We ran r²SCAN+rVV10 on atomic H adsorbed on α-cristobalite SiO2(101) with 2.4 OSiMe3 and 2.4 OH per nm² (coverage 0.61 per nm²) (remark: not checked against measurements; one of several forms of this termination; at best metastable, as a reacted form is lower in r2SCAN+rVV10) and found that its electronic adsorption energy ΔE<sub>ads</sub>, exothermic negative is -0.12 eV and its adsorption energy relative to ½ H<sub>2</sub> is 2.21 eV. When AlEt3 adsorbed on bare monoclinic HfO2(-111) (coverage 0.76 per nm², intact) is calculated with rev-vdW-DF2//r²SCAN+rVV10 (remark: not checked against measurements; counts from the monomer, though the vapour can be largely dimers), the electronic adsorption energy ΔE<sub>ads</sub>, exothermic negative is -2.23 eV.